DFT results

With DFT (r2SCAN), we obtain for Lu5ScGa10O24 (I-4c2, No. 120) a binding energy of a hydrogen-like donor of 29.23 meV, an orbital radius of a hydrogen-like donor of 17.0 Å and a static permittivity that screens a point charge of 14.4.
With DFT (r2SCAN), we obtain for RbLuO2 (R-3m, No. 166) a binding energy of a hydrogen-like donor of 66.16 meV, an orbital radius of a hydrogen-like donor of 7.8 Å and a static permittivity that screens a point charge of 14.0.
Calculations on RbNaMg2H6 (P4/mmm) with DFT (r2SCAN) yield a binding energy of a hydrogen-like donor of 21.30 meV, an orbital radius of a hydrogen-like donor of 18.1 Å and a static permittivity that screens a point charge of 19.0.
Calculations on NaLuO2 (C2/m, No. 12) with DFT-PBEsol yield a binding energy of a hydrogen-like donor of 26.04 meV, an orbital radius of a hydrogen-like donor of 16.7 Å and a static permittivity that screens a point charge of 16.4.